DFT results

| Crystal | Symmetry | System | Method | Remark | Energy of substitution [eV] |
|---|---|---|---|---|---|
| ordered Mg0.5Zn0.5O | P-4m2, tetragonal | Au_Mg defect, 1-in-8 doping, with +2% equibiaxial strain parallel to (001) | DFT (PBE) | - | 6.81 |
| YRu3AlSi | P-6m2, hexagonal | Ti_Y defect, 1 of 6 replaced | r2SCAN meta-GGA | doubtful: it includes the strain energy of another functional's geometry | 2.09 |
| CuPt-ordered GaAs0.5Sb0.5 | R3m, rhombohedral | S_As defect, 1 of 7 replaced | PET-MAD-S 1.6 (machine-learned potential) | - | 0.16 |
| zinc-blende AlAs | F-43m | Si substituting for As, 1 in 16 | PBE+D3(BJ) | doubtful: it includes the strain energy of another functional's geometry | 2.07 |
| ordered In0.5Ga0.5Se0.5Te0.5 | P-6m2, hexagonal | Ge_Ga defect, 1 in every 8, with -0.5% equibiaxial strain parallel to (0001) in the ordered crystal's frame | PBE+D3(BJ) | - | 1.25 |
| GaAl5As6 | Pmm2 | C substituting for As (site 1 of 4), 1 in 12 | rSCAN | doubtful: it includes the strain energy of another functional's geometry | 2.56 |
| ordered Hf0.125Zr0.875N | C2/m, monoclinic | Pb_Zr defect (site 2 of 4), 1 of 14 replaced | MACE-MPA-0 (machine-learned potential) | - | 6.32 |
| Pb2TeS | R-3m | Se substituting for S, under -1.5% of biaxial strain in the (0001) plane ({111} on the underlying cubic axes), 1 in 7 | DFT (PBEsol) | doubtful: it includes the strain energy of another functional's geometry | 0.01 |